With harmonic transition-state theory on RPBE//rev-vdW-DF2, we obtain for Ru(tmm)(CO)3* → Ru(CO)3* + tmm* on Ru(10-15) at a precoverage of 11.8 H per nm² (1.69 nm² cell, tmm: trimethylenemethane) (remark: may be too fast, as any rise to the separated fragments isn't counted) a log10 of the reaction probability per collision from the gas (300 °C, if the layer doesn't block it) of -9.7.